Computed values

According to r2SCAN, tetragonal In5 Rh2 Zn1 (space group P4₂/m) has an E_form of -0.39 eV per atom.
At the LDA level, monoclinic O2 Sc5 (space group C2/c) (remark: doubtful: it includes the strain energy of another functional's geometry) shows an E_form of -1.90 eV per atom.
At the PBEsol level, tetragonal Ba2 La1 Rh1 (space group P4/nmm) shows an E_form of -0.29 eV per atom.
According to MACE-MPA-0 (machine-learned potential), monoclinic Ca5 Mg1 S6 (space group C2/m) has an E_form of -2.02 eV per atom.
At the MACE-MPA-0 (machine-learned potential) level, Hf3Nb2C3N2 (space group I4/mmm) shows an E_form of -1.19 eV per atom.
At the PBEsol level, monoclinic Au2 Ga4 Mn1 Re1 (space group C2/m) shows an E_form of -0.05 eV per atom.
At the optB88-vdW level, tetragonal Br1 Cl1 I4 Rb2 W1 (space group I4mm) (remark: doubtful: it includes the strain energy of another functional's geometry) shows an E_form of -1.18 eV per atom.
At the PBEsol level, monoclinic Au2 Ga4 Sr3 (space group C2/m) shows an E_form of -0.60 eV per atom.
According to rev-vdW-DF2, monoclinic As2 P1 Se6 Sn6 (space group C2/m) has an E_form of -0.24 eV per atom.
According to PET-MAD-S 1.6 (machine-learned potential), tetragonal Mg1 Ru2 Sc3 (space group P4/mmm) has an E_form of -0.51 eV per atom.
According to PBEsol, W3Ga (space group Pm-3n) has an E_form of 0.03 eV per atom.
At the PET-OMat-S (machine-learned potential) level, V2MoFe (space group Fm-3m) shows an E_form of -0.12 eV per atom.
At the HSE06 level, monoclinic As1 Bi1 Ru1 (space group P2₁/c) (remark: doubtful: it includes the strain energy of another functional's geometry) shows an E_form of -0.21 eV per atom.
At the r2SCAN level, hexagonal Ir1 Ru9 (space group P6̄m2) shows an E_form of -0.01 eV per atom.
At the MACE-MPA-0 (machine-learned potential) level, orthorhombic Al2 Ni1 Ti1 (space group Cmcm) shows an E_form of -0.50 eV per atom.
According to PBEsol, rhombohedral Cu2 Mg1 Se2 (space group R3̄m) has an E_form of -0.50 eV per atom.
At the HSE06+D3(BJ) level, a nanosheet of rhombohedral Au1 La1 S1 Te1 (space group R3̄m) (1 layer thick) (remark: doubtful: it includes the strain energy of another functional's geometry) shows an E_form of -1.28 eV per atom.
According to PET-MAD-S 1.6 (machine-learned potential), rhombohedral Al1 B5 Ga2 N8 (space group R3m) has an E_form of -0.84 eV per atom.
At the BEEF-vdW level, monoclinic Ir2 Pt2 Rh3 (space group C2/m) shows an E_form of 0.01 eV per atom.
According to PBEsol+D3(BJ), a nanosheet of rhombohedral As2 S1 Se2 (space group R3̄m) (1 layer thick) has an E_form of -0.12 eV per atom.
At the LDA level, trigonal Co3 Cu5 Ni2 (space group P3m1) (remark: doubtful: it includes the strain energy of another functional's geometry) shows an E_form of 0.06 eV per atom.
According to PBEsol, cubic Ge1 Pt1 Sn1 (space group F4̄3m) has an E_form of -0.39 eV per atom.
At the rev-vdW-DF2 level, monoclinic Pd1 Pt1 S2 Se2 (space group C2/m) shows an E_form of -0.33 eV per atom.
At the OFR2 level, orthorhombic Cd1 Hg1 Se1 Te1 (space group Pmc2₁) shows an E_form of -0.37 eV per atom.
At the HSE06 level, tetragonal Co2 Cu1 Nb1 Ta2 (space group I4/mmm) shows an E_form of 0.21 eV per atom.
According to MACE-MPA-0 (machine-learned potential), tetragonal Al2 Pt5 Y1 (space group I4/mmm) has an E_form of -1.07 eV per atom.
According to HSE06, AgAuSn (space group F-43m) (remark: doubtful: it includes the strain energy of another functional's geometry) has an E_form of -0.05 eV per atom.
According to r2SCAN, tetragonal Cs2 Hg1 Sn1 Te4 (space group I4̄2m) has an E_form of -0.73 eV per atom.
According to SevenNet-0 (machine-learned potential), orthorhombic La1 O2 Te2 Y1 (space group Aea2) has an E_form of -2.42 eV per atom.
At the HSE06 level, cubic Cu1 La1 Ni1 Y1 (space group F4̄3m) (remark: doubtful: it includes the strain energy of another functional's geometry) shows an E_form of -0.22 eV per atom.
According to HSE06, InGa2Sn (space group P4/nmm) (remark: doubtful: it includes the strain energy of another functional's geometry) has an E_form of 0.11 eV per atom.
According to r2SCAN, cubic Fe1 Ru1 Sn1 Zr1 (space group P4̄3m) has an E_form of -0.32 eV per atom.